Simulation summary

Calculations on tetragonal MgGaCH (P4/mmm) with PBEsol yield a theoretical density of 4.225 g/cm^3, a mean distance to the closest neighbouring atom of 2.188 angstrom, a cell length a of 3.095 angstrom, a lattice parameter c of 4.393 angstrom and an average Ga-site bond length (6 nearest neighbors) of 2.191 angstrom. Calculations on MgZnS2 (R3m) with PBEsol yield a theoretical density of 3.064 g/cm^3, a mean distance to the closest neighbouring atom of 2.352 angstrom, a cell length a of 3.886 angstrom, a lattice parameter c of 19.13 angstrom and an average Mg-site bond length (4 nearest neighbors) of 2.417 angstrom. With r2SCAN, we obtain for hexagonal ordered Na0.5Li0.5Se (P6_3/mmc) a theoretical density of 3.499 g/cm^3, a mean distance to the closest neighbouring atom of 2.681 angstrom, a cell length a of 4.487 angstrom, a lattice parameter c of 10.23 angstrom and an avg. 1NN shell distance (Se site) of 2.472 angstrom. With PBEsol, we obtain for trigonal InBN2 (P3m1) a theoretical density of 6.143 g/cm^3, a mean distance to the closest neighbouring atom of 1.702 angstrom, a cell length a of 3.040 angstrom, a lattice parameter c of 5.189 angstrom and an average B-site bond length (4 nearest neighbors) of 1.739 angstrom. With PBE, we obtain for L12 FePd3 a theoretical density of 10.60 g/cm^3, a mean distance to the closest neighbouring atom of 2.749 angstrom, a cell length a of 3.888 angstrom and an average Fe-site bond length (12 nearest neighbors) of 2.749 angstrom. In experiments on it, a = 3.851 Å (cP4, L1_2 type). With PBE, we obtain for rhombohedral lanthanum ferrite (R-3c) a theoretical density of 6.564 g/cm^3, a mean distance to the closest neighbouring atom of 2.092 angstrom, a cell length a of 5.618 angstrom, a lattice parameter c of 13.48 angstrom and an average Fe-site bond length (6 nearest neighbors) of 2.016 angstrom. Experimentally, LaFeO3 (orthorhombic perovskite, Pbnm setting, Pnma) has a density of 6.656 g/cm³ (X-ray density). With PBE, we obtain for cubic barium zirconate (Pm-3m) (under biaxial strain of +4.5% in the (001) plane) a theoretical density of 5.652 g/cm^3, a mean distance to the closest neighbouring atom of 2.321 angstrom, a minimum first-shell distance around Zr of 2.073 angstrom, a d_max from Zr to its first coordination shell of 2.213 angstrom and an out-of-plane strain ε_⊥ for the (001) orientation of -2.121 %. As measured, unstrained BaZrO3 (perovskite type, Pm-3m) has a density of 6.232 g/cm³ (X-ray cell volume). Calculations on hexagonal Ga2Sn (P6_3/mmc) with PBEsol yield a theoretical density of 6.805 g/cm^3, a mean distance to the closest neighbouring atom of 2.895 angstrom, a cell length a of 4.967 angstrom, a lattice parameter c of 5.897 angstrom and an avg. 1NN shell distance (Ga site) of 3.137 angstrom.